Calculated properties

DFT (PBEsol) predicts that Cs2Mg2Au2SeS3 in No. 8 has a relative permittivity εr (electronic contribution, averaged over directions) of 5.097 and a n∞ (orientational average) of 2.258.

DFT (LDA) gives TiMo2SnS8 in No. 10 a magnetic moment of 0.00 Bohr magnetons per atom.